Computed values

AM05 gives Zn3CdGe2Pb2As8 (C2) (remark: doubtful: it includes the strain energy of another functional's geometry) an enthalpy of mixing ΔH_mix from the I4̄2m end members Zn₂GePbAs₄ and Cd₂GePbAs₄ of 3.454 meV atom⁻¹.